trigonal Y₃P₂Bi (P3̄m1, No. 164), at 4 GPa by MVS → calculated E_gap 0.0 eV
orthorhombic InB₃N₄ (Imm2, No. 44) by r2SCAN+D3(BJ) (remark: doubtful: the gap is so narrow that the bands may be inverted) → CBM effective mass 0.64 m_0